ZrTi3O8 in I-42m was studied in MACE-MPA-0 (machine-learned potential) (remark: doubtful: the cell and its end members may not have kept one structure), where its energy of mixing ΔE_mix (reference states: ZrO₂ and TiO₂, both in space group P42/nmc) equals -3.606 meV/atom.